bare Mo(110), band of the C-C stretch of CH bonded to two C and Mo (mixed with the bend of CH bonded to two C and two Mo; C-C stretch of CH bonded to two C and two Mo; the 2nd highest in wavenumber of 3 such; one mode per cell) at the reacting site after the step C5H5* → C5H4* + H* (earlier: Cp is adsorbed alone), 1.1 nm² cell | PBEsol (remark: the product may have lower forms) | average interatomic distance in the bonds that stretch: 1.439 Å
α-cristobalite SiO<sub>2</sub>(101) surface with 4.9 single silanol groups per nm², band of the O-H stretch of hydrogen-bonded OH bonded to Si (one mode per cell) at the reacting site before the step O-HfCl3* + iPrOH → O-HfCl2(OiPr)* + HCl (earlier: HfCl4 binds at O-H and loses Cl as HCl), cell covering 1.6 square nanometres | r2SCAN+rVV10 | average interatomic distance in the bonds that stretch: 0.969 Å | Cartesian force constant of the bonded pair projected onto the bond axis: 45.3 eV/Å² | H···Cl H-bond distance: 2.26 Å
amorphous Si3N4 with 4.3 NH2 and 4.3 NH per nm², band of the antisymmetric N-H stretch of weakly hydrogen-bonded NH2 bonded to Hf and Si (one mode per cell) at the reacting site after the step N-H* + HfCl4 → N-HfCl3* + HCl, 1.2 nm² cell | rev-vdW-DF2 (remark: one small patch, and a learned potential made the glass; the product may have lower forms) | average interatomic distance in the bonds that stretch: 1.026 Å
(2×1)-reconstructed Si(100) surface with each dimer capped by one NH<sub>2</sub> and one H and all NH<sub>2</sub> on the same side of the row, band of the Hf-N stretch of NH bonded to Hf and Si (one mode per cell) at the reacting site after the step N-H* + Hf(NEtMe)4 → N-Hf(NEtMe)3* + HNEtMe, cell covering 1.2 square nanometres | r2SCAN+rVV10 (remark: the product may have lower forms) | average interatomic distance in the bonds that stretch: 2.116 Å | Cartesian force constant of the bonded pair projected onto the bond axis: 10.7 eV/Å²
(2×2)-O/Ru(0001), 0.25 ML in hcp hollow sites, band of the Hf-O stretch of O bonded to Hf and two Ru (one mode per cell) at the reacting site after the step HfCl4 → HfCl3* + Cl*, cell covering 1.0 square nanometres | PBEsol (remark: the product may have lower forms) | average interatomic distance in the bonds that stretch: 1.957 Å
bare iridium (111) substrate, band of the Si-H stretch of SiH bonded to three Ir (one mode per cell) at the reacting site after the step SiH3* → SiH2* + H* (earlier: SiH4 dissociates at its bond to H), cell covering 1.0 square nanometres | rev-vdW-DF2 (remark: one H had left the Si atom beforehand, which the equation doesn't show; the product may have lower forms) | average interatomic distance in the bonds that stretch: 1.493 Å
amorphous InGaZnO<sub>4</sub> surface carrying 6.9 × 10¹⁴ OH/cm², band of the symmetric N-C stretch of CH2 bonded to C and N (mixed with the C-C stretch of CH3 bonded to C; rock of CH3 bonded to C; the higher in wavenumber of 2 such; one mode per cell) at the reacting site before the step O-SiH2(NEt2)* + H2O → O-SiH2(OH)* + HNEt2 (earlier: SiH2(NEt2)2 binds at O-H and loses NEt2 as HNEt2), cell covering 1.2 square nanometres | rev-vdW-DF2 (remark: one small patch, and a learned potential made the glass) | average interatomic distance in the bonds that stretch: 1.478 Å